Computed values

crystal, symmetry, functional, result
CsMnP2S7, C2, r²SCAN+rVV10, net magnetization 0.17 T; spin polarisation at the Fermi level 100 %
B2 neptunium monotelluride, -, r²SCAN+rVV10, net magnetization 1.03 T; spin polarisation at the Fermi level 52 %
Tl3GdI6, "C2, #5", r²SCAN+rVV10, net magnetization 0.18 T
V2MnFe, "P4/mmm, #123", r²SCAN, net magnetization 0.22 T; spin polarisation at the Fermi level 50 %
Zr3Fe8Al, R3m, r²SCAN, net magnetization 1.01 T; spin polarisation at the Fermi level 11 %
Ca3NpPu2N6, "C2/m, #12", r²SCAN, net magnetization 0.71 T; spin polarisation at the Fermi level 100 %
Mg6NiCrO8, "P4/mmm, #123", r²SCAN+U, net magnetization 0.42 T; spin polarisation at the Fermi level -27 %
BaUCl6, R-3, r²SCAN+U, net magnetization 0.086 T